Computed values

When Ba3I2F4 (space group I4/mmm) is calculated with r2SCAN meta-GGA, the ΔEf is -3.5 eV atom⁻¹.
When CaMn2As2 (space group P63/mmc) is calculated with r2SCAN meta-GGA, the ΔEf is -0.9 eV atom⁻¹.
We ran r2SCAN meta-GGA on CsRuHgAs (space group Cmce) and found that its ΔEf is -0.4 eV atom⁻¹.
We ran r2SCAN meta-GGA on Ir3Zn2Ge (space group P4/nmm) and found that its ΔEf is -0.3 eV atom⁻¹.